DFT results

[HSE06 hybrid DFT] wurtzite ZnO doped with La (8.33% of cation sites), charge-compensated by cation vacancies (4.17% of cation sites), stress-free, Zn₄₂La₄O₄₈ SQS supercell, one configuration (remark: not checked against measurements): ε_11^S (static, ⊥ c) = 11.46, static relative permittivity ε_r along c at constant strain = 10.47
[HSE06 hybrid DFT] wurtzite Al0.67Sc0.33N with Y on 16.7% of the cation sites, stress-free, one quasi-random Al24Sc16Y8N48 cell: ε_11^S (static, ⊥ c) = 10.34, static relative permittivity ε_r along c at constant strain = 15.62
[r2SCAN meta-GGA] wurtzite AlN with Mg on 16.7% of the cation sites and Ti on 16.7% of the cation sites, (0001) film at +3% biaxial strain, one quasi-random Al32Mg8Ti8N48 cell (remark: not checked against measurements): ε_11^S (static, ⊥ c) = 9.94, static relative permittivity ε_r along c at constant strain = 13.60
[r2SCAN meta-GGA] wz-Al₀.₇₅Sc₀.₂₅N with a cation-site Ga concentration of 16.7%, (0001) film, ε_xx = ε_yy = +3%, single SQS cell (Al₂₈Sc₁₂Ga₈N₄₈) (remark: not checked against measurements): ε_11^S (static, ⊥ c) = 10.00, static relative permittivity ε_r along c at constant strain = 14.03
[r2SCAN meta-GGA] AlN (wurtzite), O content 12.5% of anion sites, compensating cation vacancies 4.17% of cation sites, fully relaxed Al₄₆N₄₂O₆ supercell: ε_11^S (static, ⊥ c) = 7.37, static relative permittivity ε_r along c at constant strain = 9.60
[DFT (PBEsol)] wz-GaN with a cation-site Gd concentration of 16.7%, (0001) film, ε_xx = ε_yy = -3%, single SQS cell (Ga₄₀Gd₈N₄₈) (remark: not checked against measurements): ε_11^S (static, ⊥ c) = 11.00, static relative permittivity ε_r along c at constant strain = 12.56
[r2SCAN+rVV10] wz-ZnO with a cation-site Be concentration of 25%, (0001) film, ε_xx = ε_yy = +2%, single SQS cell (Zn₃₆Be₁₂O₄₈) (remark: not checked against measurements): ε_11^S (static, ⊥ c) = 9.20, static relative permittivity ε_r along c at constant strain = 10.06
[HSE06 hybrid DFT] wurtzite AlN with 4.17% of the anions replaced by As, fully relaxed Al₄₈N₄₆As₂ supercell: ε_11^S (static, ⊥ c) = 8.17, static relative permittivity ε_r along c at constant strain = 9.92
[DFT (PBEsol)] wz-AlN with a cation-site Sc concentration of 33.3%, (0001) film, ε_xx = ε_yy = 0%, single SQS cell (Al₃₂Sc₁₆N₄₈) (remark: not checked against measurements): ε_11^S (static, ⊥ c) = 9.97, static relative permittivity ε_r along c at constant strain = 13.91
[DFT-LDA] wurtzite GaN with Zn on 6.25% of the cation sites and compensating vacancies on 2.08% of the N sites, stress-free, one quasi-random Ga45Zn3N47 cell (remark: not checked against measurements): ε_11^S (static, ⊥ c) = 10.07, static relative permittivity ε_r along c at constant strain = 10.91
[r2SCAN meta-GGA] wurtzite polymorph of ZnO, (0001) film, -1% epitaxial strain (remark: not checked against measurements): ε_11^S (static, ⊥ c) = 8.64, static relative permittivity ε_r along c at constant strain = 9.43
[DFT (PBEsol)] wz-ZnO with a cation-site Mg concentration of 4.17%, stress-free, Zn₄₆Mg₂O₄₈ SQS supercell, one configuration (remark: not checked against measurements): ε_11^S (static, ⊥ c) = 9.68, static relative permittivity ε_r along c at constant strain = 10.55
[HSE06 hybrid DFT] AlN (wurtzite), O content 6.25% of anion sites, compensating cation vacancies 2.08% of cation sites, fully relaxed Al₄₇N₄₅O₃ supercell: ε_11^S (static, ⊥ c) = 7.52, static relative permittivity ε_r along c at constant strain = 9.24
[r2SCAN meta-GGA] Zn/Nb co-substituted wurtzite GaN with cation-site fractions of 25% Zn and 12.5% Nb, stress-free, Ga₃₀Zn₁₂Nb₆N₄₈ SQS supercell, one configuration (remark: not checked against measurements): ε_11^S (static, ⊥ c) = 11.71, static relative permittivity ε_r along c at constant strain = 14.03
[r2SCAN meta-GGA] wurtzite Zn₀.₆₇Mg₀.₃₃O doped with Y (4.17% of cation sites), charge-compensated by cation vacancies (2.08% of cation sites), stress-free, Zn₂₉Mg₁₆Y₂O₄₈ SQS supercell, one configuration (remark: not checked against measurements): ε_11^S (static, ⊥ c) = 7.41, static relative permittivity ε_r along c at constant strain = 9.53
[HSE06 hybrid DFT] wurtzite GaN with Sr on 25% of the cation sites and Hf on 25% of the cation sites, stress-free, one quasi-random Ga24Sr12Hf12N48 cell (remark: not checked against measurements): ε_11^S (static, ⊥ c) = 11.91, static relative permittivity ε_r along c at constant strain = 14.78
[r2SCAN meta-GGA] wz-ZnO with a cation-site Mg concentration of 33.3%, (0001) film, ε_xx = ε_yy = +3%, single SQS cell (Zn₃₂Mg₁₆O₄₈) (remark: not checked against measurements): ε_11^S (static, ⊥ c) = 7.81, static relative permittivity ε_r along c at constant strain = 9.55
[DFT (PBEsol)] wurtzite Al0.67Sc0.33N with Ga on 16.7% of the cation sites, (0001) film at +2% biaxial strain, one quasi-random Al24Sc16Ga8N48 cell (remark: not checked against measurements): ε_11^S (static, ⊥ c) = 10.66, static relative permittivity ε_r along c at constant strain = 16.26
[DFT-LDA] wz-Al₀.₆₇Sc₀.₃₃N with a cation-site Y concentration of 8.33%, (0001) film, ε_xx = ε_yy = +1%, single SQS cell (Al₂₈Sc₁₆Y₄N₄₈) (remark: not checked against measurements): ε_11^S (static, ⊥ c) = 10.57, static relative permittivity ε_r along c at constant strain = 16.04
[r2SCAN+rVV10] Zn/Hf co-substituted wurtzite AlN with cation-site fractions of 8.33% Zn and 8.33% Hf, (0001) film, ε_xx = ε_yy = -3%, single SQS cell (Al₄₀Zn₄Hf₄N₄₈) (remark: not checked against measurements): ε_11^S (static, ⊥ c) = 8.22, static relative permittivity ε_r along c at constant strain = 10.46
[HSE06 hybrid DFT] wurtzite GaN with Li on 4.17% of the cation sites and Hf on 8.33% of the cation sites, stress-free, one quasi-random Ga42Hf4Li2N48 cell (remark: not checked against measurements): ε_11^S (static, ⊥ c) = 9.70, static relative permittivity ε_r along c at constant strain = 11.16
[DFT (PBEsol)] wz-Al₀.₆₇Sc₀.₃₃N with a cation-site La concentration of 16.7%, (0001) film, ε_xx = ε_yy = +1%, single SQS cell (Al₂₄Sc₁₆La₈N₄₈) (remark: not checked against measurements): ε_11^S (static, ⊥ c) = 14.16, static relative permittivity ε_r along c at constant strain = 18.40
[r2SCAN+rVV10] Sr/Hf co-substituted wurtzite GaN with cation-site fractions of 12.5% Sr and 12.5% Hf, stress-free, Ga₃₆Sr₆Hf₆N₄₈ SQS supercell, one configuration (remark: not checked against measurements): ε_11^S (static, ⊥ c) = 11.45, static relative permittivity ε_r along c at constant strain = 12.87
[DFT (PBEsol)] wurtzite AlN with Zn on 25% of the cation sites and Sn on 25% of the cation sites, stress-free, one quasi-random Al24Zn12Sn12N48 cell (remark: the gap is narrow, which makes responses unsure): ε_11^S (static, ⊥ c) = 11.18, static relative permittivity ε_r along c at constant strain = 12.85
[DFT (PBEsol)] Ca/Si co-substituted wurtzite AlN with cation-site fractions of 12.5% Ca and 12.5% Si, stress-free, Al₃₆Ca₆Si₆N₄₈ SQS supercell, one configuration: ε_11^S (static, ⊥ c) = 9.39, static relative permittivity ε_r along c at constant strain = 10.60
[DFT (PBEsol)] Li/P co-substituted wurtzite GaN with cation-site fractions of 12.5% Li and 12.5% P, stress-free, Ga₃₆Li₆P₆N₄₈ SQS supercell, one configuration (remark: not checked against measurements): ε_11^S (static, ⊥ c) = 11.32, static relative permittivity ε_r along c at constant strain = 13.83
[HSE06 hybrid DFT] wurtzite AlN with an Y cation site fraction of 8.33% and every dopant column along c fully occupied, fully relaxed Al₄₄Y₄N₄₈ supercell: ε_11^S (static, ⊥ c) = 8.45, static relative permittivity ε_r along c at constant strain = 9.89
[DFT-LDA] Mg/Si co-substituted wurtzite GaN with cation-site fractions of 8.33% Mg and 8.33% Si, stress-free, Ga₄₀Mg₄Si₄N₄₈ SQS supercell, one configuration (remark: not checked against measurements): ε_11^S (static, ⊥ c) = 9.78, static relative permittivity ε_r along c at constant strain = 10.81
[r2SCAN meta-GGA] wurtzite ZnO with Mg on 50% of the cation sites, (0001) film at -1% biaxial strain, one quasi-random Zn24Mg24O48 cell (remark: not checked against measurements): ε_11^S (static, ⊥ c) = 6.65, static relative permittivity ε_r along c at constant strain = 7.55
[r2SCAN+rVV10] wurtzite GaN with Lu on 41.7% of the cation sites, stress-free, one quasi-random Ga28Lu20N48 cell (remark: not checked against measurements): ε_11^S (static, ⊥ c) = 10.62, static relative permittivity ε_r along c at constant strain = 13.10
[DFT-LDA] wurtzite polymorph of AlN, (0001) film, +1% epitaxial strain (remark: not checked against measurements): ε_11^S (static, ⊥ c) = 8.21, static relative permittivity ε_r along c at constant strain = 9.75
[r2SCAN+rVV10] wz-GaN with a cation-site Sc concentration of 41.7%, stress-free, Ga₂₈Sc₂₀N₄₈ SQS supercell, one configuration (remark: not checked against measurements): ε_11^S (static, ⊥ c) = 10.86, static relative permittivity ε_r along c at constant strain = 13.78